First-principles data

| Crystal | Symmetry | Functional | Result |
|---|---|---|---|
| Ca(OH)2 | P21/c | HSE06 | theoretical least direct gap 6.39 eV |
| cubic SrCu3Sn4O12 | Im-3 | r2SCAN+U | theoretical band gap 2.14 eV |
| rhombohedral CaTaN2 | R-3m | r2SCAN | shear modulus 158 GPa; Young's modulus 380 GPa |
| rhombohedral Ba4N2HBr | R-3m | derived from diffusion Monte Carlo on cohesion (with LDA's fixed nodes) and from the RPA on formation and cohesion (on r2SCAN's orbitals) | shortfall of the RPA's cohesive energy 0.17 eV per atom |
| AgBO2 | Cc | r2SCAN | volume 14.3 Å³/atom |
| BeGeAsP | Cc | AFQMC on cohesion (with the RPA's size correction) | cohesive energy by AFQMC 3.81 eV per atom; share of the cohesive energy that comes from correlation 45 % |
| monoclinic ScMoO2 | C2/c | r2SCAN+U | bulk modulus 141 GPa |
| orthorhombic Mn3CoRh2As3 | Amm2 | r2SCAN | density 8.35 g/cm³; energy above competing phases 15 meV/atom; cohesive energy 4.21 eV/atom; states at Fermi level 0.57 per eV per atom |